DFT results

| formula | space group | system | theory | remark | result |
|---|---|---|---|---|---|
| AuAg2Sn3 | P63/mmc | on the lattice of AuCu2Sn3 | WC | - | density of states within about 0.4 eV of the Fermi level 0.313 states/eV per atom |
| Mg6Pd8SbAs | P2/m | +1% biaxial strain in the (001) plane, other dimensions held | DFT-PBEsol | - | density of states within about 0.4 eV of the Fermi level 0.349 states/eV per atom; energy relative to the unstrained cell 2.580 meV/atom; mean in-plane stress, positive in tension 2.584 GPa |
| Si₂CGe | Cm | +1.5% (001) biaxial strain | DFT (LDA) | - | density of states within about 0.4 eV of the Fermi level 0.093 states/eV per atom |
| Sn₃W₂SSe₉ | P3m1 | - | r2SCAN+rVV10 | - | density of states within about 0.4 eV of the Fermi level 0.261 states/eV per atom |
| In₄Au₃Ni₅ | P3m1 | - | r2SCAN-L | - | density of states within about 0.4 eV of the Fermi level 0.631 states/eV per atom |
| Ni₂Ir₄W₅Mo | Cm | +2.4% (001) biaxial strain | DFT-PBEsol | - | density of states within about 0.4 eV of the Fermi level 0.776 states/eV per atom; mean in-plane stress, positive in tension 9.930 GPa |
| Ti₃C₂O | C2/m | - | HSE12s | - | density of states within about 0.4 eV of the Fermi level 0.257 states/eV per atom |
| VNiO₄ | P2/c | - | DFT (r2SCAN) | - | density of states within about 0.4 eV of the Fermi level 0.307 states/eV per atom; spin polarisation near the Fermi level 79.88 %; largest spin moment on one atom 0.933 μB |
| Pb₃Ti₅ | P6₃/mcm | ε_[0001] = +2.4%, uniaxial | mBEEF | - | density of states within about 0.4 eV of the Fermi level 0.980 states/eV per atom |
| Sn₂InPd₈ | C2/m | - | DFT (r2SCAN) | - | density of states within about 0.4 eV of the Fermi level 0.415 states/eV per atom; shear modulus (Hill average) 35.79 GPa; Young's modulus (Hill average) 99.09 GPa; Poisson's ratio (Hill average) 0.384; longitudinal speed of sound in a polycrystal 4.146 km/s; transverse speed of sound in a polycrystal 1.797 km/s |
| Al₆Co₅Pt | Cmmm | - | hybrid DFT (HSE06) | - | density of states within about 0.4 eV of the Fermi level 0.299 states/eV per atom; spin polarisation near the Fermi level -22.29 %; largest spin moment on one atom 1.405 μB |
| Pb₂Mn | I4/mcm | - | DFT (LDA) | not the ground state | density of states within about 0.4 eV of the Fermi level 0.741 states/eV per atom; spin polarisation near the Fermi level -19.66 %; shear modulus (Hill average) 34.20 GPa; Young's modulus (Hill average) 86.96 GPa; elastic constant C11 115.2 GPa; elastic constant C12 32.54 GPa |
| W₁₈O₄₉ | P2/m | +0.75% (001) biaxial strain | DFT-PBEsol | - | density of states within about 0.4 eV of the Fermi level 0.190 states/eV per atom; energy relative to the unstrained cell 2.245 meV/atom; mean in-plane stress, positive in tension 3.596 GPa |
| Fe2Co2Cu5Au3 | Cm | - | DFT-PBEsol | - | density of states within about 0.4 eV of the Fermi level 0.643 states/eV per atom; spin polarisation near the Fermi level -51.09 %; largest spin moment on one atom 2.777 μB |
| Nb₃Ta₈ | C2/m | - | DFT-PBEsol | - | density of states within about 0.4 eV of the Fermi level 1.333 states/eV per atom |
| Mn2RuGa3 | P4/mmm | - | DFT-PBEsol | doubtful: it relaxed to a cell whose proportions differ from the given one's by over 8% | density of states within about 0.4 eV of the Fermi level 0.736 states/eV per atom; largest spin moment on one atom 2.070 μB |